Formula & System & Theory & e²qQ/h of ⁷³Ge [MHz] & N↑ − N↓ in the atom's Voronoi cell [electrons] \\
\hline
argutite (GeO$_{2}$) & Ga-Si pair (Ga$_{\mathrm{Ge}}$–Si$_{\mathrm{Ge}}$), charge 0, spin 1/2, about Cs symmetry, nucleus: Ge with 6 O at 1.87 to 1.92 Å, 4.27 Å from the atom with the most spin, mean of 2 alike & PBEsol on HSE06 geometries & 15.7 & -0.001 \\